DFT results

At the r2SCAN+rVV10 level, the reaction O-H* + Ru(EtCp)2 → O-Ru(EtCp)* + EtCpH (Ru(EtCp)2 = bis(ethylcyclopentadienyl)ruthenium) at a full inhibitor layer of (dimethylamino)trimethylsilane (bound by SiMe3(NMe2) + H* → SiC3H9* + C2H7N; 2.8 per nm²) on a-SiO2 with a surface OH coverage of 4.1 per nm² (simulation cell cross-section 1.45 nm²) (remark: an unconfirmed saddle; one patch of a glass that a learned potential made; the slab has a lower form) shows a net Bader charge of the reacting O atom at the TS of -1.44 e, a net Bader charge of the reacting H atom at the TS of 0.40 e, a net Bader charge of the reacting Ru atom at the TS of 0.78 e and a net Bader charge of the reacting C atom at the TS of -0.19 e.